Task: estimate the r2SCAN result for the (110) surface of Au2GaSb in I-42d (11.2 Å film) (remark: doubtful: the cells may differ in a second way, such as a distortion that only some of them made, so their differences needn't come from the stated change).
Answer: work function φ 4.64 eV

Q: What does TM give for LaC₈(101̄1) in P6/mmm, #191 (9.5 Å film)?
A: The work function φ is 1.93 eV.

Task: estimate the HSE12s result for CuNi₂Ti(100) in Pmmn, #59 (4.2 Å film).
Answer: work function φ 4.38 eV

Task: estimate the HSE06 result for Ga₅Sr(112̄0) in P6/mmm, #191 (9.1 Å film).
Answer: work function φ 3.38 eV

Task: estimate the PBEsol result for ZnRuO₄(001) in P2/c, #13 (10.0 Å film).
Answer: work function φ 6.04 eV

Task: estimate the LDA result for GaCoMnNb(110) in F4̄3m, #216 (6.2 Å film).
Answer: work function φ 4.49 eV

Task: estimate the r2SCAN+rVV10 result for Cu₄Ni₃Co(112̄0) in R3m, #160 (6.2 Å film).
Answer: work function φ 4.51 eV

Task: estimate the BEEF-vdW result for AlRu₃Ta₂(101) in P4/mmm, #123 (11.8 Å film).
Answer: work function φ 4.02 eV

Task: estimate the N12 result for CoRu₇(112̄0) in P6̄m2, #187 (6.7 Å film).
Answer: work function φ 4.18 eV

Q: What does r2SCAN give for the (010) surface of LaYIrGa in Amm2 (4.2 Å film)?
A: The work function φ is 2.26 eV.

Q: What does r2SCAN give for Au₂Ba₈P(001) in C2/m, #12 (14.8 Å film)?
A: The work function φ is 2.48 eV.

Q: What does vdW-DF-cx give for the (10-10) surface of Ca2VIr3 in P63/mmc (9.5 Å film)?
A: The work function φ is 2.27 eV.

Task: estimate the PBEsol result for BiZrY(100) in P4/nmm, #129 (4.3 Å film).
Answer: work function φ 3.43 eV

Q: What does LDA give for the (110) surface of Sc3Co2Pd in P4/mmm (4.4 Å film)?
A: The work function φ is 3.21 eV.

Q: What does HSE06 give for the (100) surface of Sc2ZrIn in I4/mmm (13.1 Å film)?
A: The work function φ is 3.47 eV.

Q: What does PBEsol give for the (001) surface of HfZr5In6 in Immm (19.8 Å film)?
A: The work function φ is 3.92 eV.

Task: estimate the r2SCAN+SOC result for Mo₃Zr₂Ge₄(100) in P2₁/c, #14 (12.8 Å film).
Answer: work function φ 4.49 eV

Q: What does rev-vdW-DF2 give for Sn₆Mg₅Ca(010) in C2/m, #12 (7.2 Å film)?
A: The work function φ is 4.22 eV.

Q: What does PBEsol give for TlHgYMg(110) in F4̄3m, #216 (7.6 Å film)?
A: The work function φ is 3.92 eV.

Q: What does rMS-RPBEl give for the (11-20) surface of BaZn2Al in R3m (4.3 Å film)?
A: The work function φ is 2.99 eV.

Task: estimate the r2SCAN result for Au₂Ni₄Si₇(001) in C2/m, #12 (7.5 Å film).
Answer: work function φ 5.05 eV

Task: estimate the r2SCAN result for ordered Ta₀.₁₂₅Nb₀.₈₇₅(100) in I4/mmm, #139 (9.2 Å film).
Answer: work function φ 4.62 eV

Q: What does PBEsol give for Bi₂AuCa(101) in P4/nmm, #129 (12.6 Å film)?
A: The work function φ is 4.07 eV.

Task: estimate the PBEsol result for BiSn₂Au(112̄0) in R3̄m, #166 (6.4 Å film).
Answer: work function φ 4.22 eV

Task: estimate the GAM result for Al₈Ti(001) in I4/mmm, #139 (7.8 Å film).
Answer: work function φ 4.16 eV

Q: What does HSE06 give for a (100) film of TaGeSb (about 7 Å thick (on the ordered crystal's own axes), with Zr for the outermost Ta)?
A: The work function φ is 3.88 eV.

Task: estimate the PBEsol result for CoCeSb₂(100) in P4/nmm, #129 (8.6 Å film).
Answer: work function φ 3.88 eV

When Cr2N (P-31m) is measured, the work function is 3.45 eV (film, ion-plasma coating, glow-discharge cleaned, contact potential difference).
Q: What does PBEsol give for hexagonal dichromium nitride(101̄0) (16.3 Å film)?
A: The work function φ is 4.41 eV.

Task: estimate the PBEsol+D3(BJ)-ATM result for the (0001) facet of tricopper silicide (Cu₃Si) in P6₃/mmc, #194 (6.1 Å film) (remark: doubtful).
Answer: work function φ 4.97 eV

Q: What does PBEsol give for the (010) surface of ZrRhGe in Pnma (4.0 Å film)?
A: The work function φ is 4.47 eV.

Task: estimate the MS-B86bl result for a (110) surface slab of Zn₂Ni₃La (about 12 Å thick (on the ordered crystal's own axes)).
Answer: work function φ 3.39 eV

Q: What does PBEsol give for the (001) surface of Ta10W in C2/m (12.3 Å film)?
A: The work function φ is 4.00 eV.